First-principles data

[r2SCAN+rVV10] CaNa2NpTe4 [P2/m]: abs(m_spin) on Np (SOC) = 3.11 μB
[DFT (r2SCAN)] Fe6Pd12Pt [R-3]: abs(m_spin) on Fe (SOC) = 3.38 μB, abs(m_spin) on Pd (SOC) = 0.32 μB, abs(m_spin) on Pt (SOC) = 0.24 μB, net spin moment with SOC = 23.69 μB per formula unit
[r2SCAN+rVV10] Li2PaSe4Tl2 [C2/m]: abs(m_spin) on Pa (SOC) = 0.87 μB
[DFT (r2SCAN)] Fe4Pd5Pt2 [C2/m]: abs(m_spin) on Fe (SOC) = 3.33 μB, abs(m_spin) on Pd (SOC) = 0.30 μB, abs(m_spin) on Pt (SOC) = 0.41 μB, net spin moment with SOC = 15.20 μB per formula unit
[DFT (r2SCAN)] Fe3MnW2 [P63/mmc]: abs(m_spin) on Mn (SOC) = 2.97 μB, abs(m_spin) on Fe (SOC) = 1.76 μB, net spin moment with SOC = 2.11 μB per formula unit
[DFT (r2SCAN)] La2EuRhPt2Pb3 [Amm2]: abs(m_spin) on Eu (SOC) = 6.72 μB
[DFT (r2SCAN)] IrLi5O4 [C2/m]: abs(m_spin) on Ir (SOC) = 0.88 μB
[r2SCAN+U] CaO12P3TaTi [R3c]: abs(m_spin) on Ti (SOC) = 0.70 μB, abs(m_spin) on Ta (SOC) = 0.37 μB
[DFT (r2SCAN)] CuO9Sb2Sr3 [C2/m]: abs(m_spin) on Cu (SOC) = 0.69 μB
[DFT (r2SCAN)] La2Mg4CoIr [Amm2]: abs(m_spin) on Co (SOC) = 1.62 μB
[r2SCAN+rVV10] Cl5CuPuRb [C2/c]: abs(m_spin) on Pu (SOC) = 4.57 μB, net spin moment with SOC = 4.86 μB per formula unit
[DFT (r2SCAN)] In2PdPtTi2 [P-6m2]: abs(m_spin) on Ti (SOC) = 0.60 μB